Calculated properties

We ran DFT-HSE06 on orthorhombic perovskite scandium chromite (remark: not the ground state) and found that its enthalpy of formation is -3.03 eV per atom. When Ge_Nb in niobium tetratelluride in #15 (1 in every 6 substituted) is calculated with PET-OMAD-S (machine-learned potential), the substitution energy is 2.39 eV. When Pd_Si in trichromium silicide in #223 (1 in every 8 substituted) is calculated with DFT-HSE06, the near-Fermi-level density of states (DOS, window half-width ≈ 0.4 eV) is 0.481 states/eV per atom. We ran GAM on neutral Va_Hf in Hf₂Pt₂AlSb in #43 (24-atom supercell, elemental reference states) (remark: doubtful) and found that its ΔEf is 2.69 eV. We ran DFT-r2SCAN on Ru₄Ni in #71 and found that its mean atomic volume is 13.0 Å³ per atom. We ran DFT-PBEsol on Na₂CdBrCl₃ in #38 and found that its low-frequency dielectric constant is 6.0. We ran HISS on Ga₄N₂PAs in #6 and found that its near-Fermi-level density of states (DOS, window half-width ≈ 0.4 eV) is 0.046 states/eV per atom. When the (110) MgAuIn surface in #216 (4.5 Å thick layer) is calculated with DFT-PBEsol, the near-Fermi-level density of states (DOS, window half-width ≈ 0.2 eV) is 0.661 states/eV per atom. We ran DFT (LDA) on the (0001) Ni₃Au₂In₂ surface in #166 (20.0 Å thick layer) and found that its near-Fermi-level density of states (DOS, window half-width ≈ 0.2 eV) is 0.546 states/eV per atom. When Fe₅Si in #65 is calculated with DFT-PBEsol, the mean atomic volume is 10.6 Å³ per atom. When MgCdCu₃Ga in #186 is calculated with SevenNet-l3i5 (machine-learned potential), the bulk modulus B0 is 97 GPa. When Pb_In (site 1 of 3) in Cu₄In₃AlSe₈ in #1 (1 in every 6 substituted) is calculated with DFT-r2SCAN, the lattice parameter along the a axis is 5.773 Å, the lattice parameter b is 7.089 Å, the unit-cell edge length c is 10.82 Å, the average bond length at the dopant site (4 nearest neighbors) is 2.828 Å and the change in average atomic volume is 1.597 %. When ZrTeSe4 in C2/m is calculated with rVV10, the min. optical phonon freq. at Γ (imag. as negative) is 28.84 1/cm. When the (100) AuCd-type NbPt surface (4.6 Å thick layer) is calculated with DFT-PBEsol, the near-Fermi-level density of states (DOS, window half-width ≈ 0.2 eV) is 1.380 states/eV per atom. When a neutral Te-on-Sb antisite (next to 2 Se and 4 Te) in a sheet of Sb2SeTe2 (20-atom cell) is calculated with rVV10 (remark: doubtful), the M_tot per cell is 0.142 μ_B and the max. atomic spin moment ms is 0.026 μ_B. We ran r2SCAN+rVV10 on a neutral Br-on-Cl antisite in SnClBr in Pnma (24-atom cell) and found that its mean outward displacement of first-shell atoms from the defect site is 0.085 Å and its maximum host-atom displacement is 0.092 Å. When In_Sn in Zr₅Pb₃Sn in #193 (1 in every 4 substituted) is calculated with DFT (LDA) (remark: doubtful: it includes the strain energy of another functional's geometry), the substitution energy is 0.47 eV. When V2Al3 in C2/m is calculated with DFT-PBEsol, the calculated energy gap is 0.00 eV. When the (110) surface of Al2NP in Pmc21 (9.0 Å film) is calculated with HISS, the conduction band minimum below the vacuum level is 3.03 eV. We ran DFT-HSE06 on the (110) surface of Y5RuAg4 in P4/mmm (9.9 Å film) and found that its work function φ is 3.33 eV. We ran HSEsol on Zr_U in UFeC₂ in #129 (1 in every 8 substituted) and found that its near-Fermi-level density of states (DOS, window half-width ≈ 0.4 eV) is 0.405 states/eV per atom. When Zn_Ga (site 3 of 3) in Ga₃Al₃P₄As₂ in #8 (1 in every 9 substituted) is calculated with vdW-DF3-opt2 (remark: doubtful: it includes the strain energy of another functional's geometry), the substitution energy is 0.80 eV. When YSe2 in P-1 is calculated with DFT-HSE06, the mean atomic volume is 26.5 Å³ per atom. We ran DFT-PBEsol on La₂Pd₄Zn₃In in #115 and found that its near-Fermi-level density of states (DOS, window half-width ≈ 0.4 eV) is 0.575 states/eV per atom.